Simulation summary

We ran SCAN+rVV10 on Ti8AgPdZn2 (I4/mmm) and found that its theoretical band gap E_g is 0.00 eV. We ran rMS-RPBEl on a (101̄0) slab of LiYCu₂P₂ (about 14 Å thick) and found that its work function φ is 4.39 eV. When InAl₂P₂As(100) surface (I4̄m2) (4.0 Å film) is calculated with BEEF-vdW (remark: doubtful: it includes the strain energy of another functional's geometry), the surface formation energy is 0.65 J/m^2. We ran GGA-PBEsol on BaSb₂O₆ (barium antimonate) (P3̄1m) and found that its elastic tensor component C44 is 34.63 GPa, its Poisson's ratio (Voigt–Reuss–Hill average) is 0.306, its v_L (polycrystal) is 5.164 km s⁻¹, its isotropic aggregate V_S is 2.728 km s⁻¹ and its elastic Debye temperature θ_D is 362.2 K.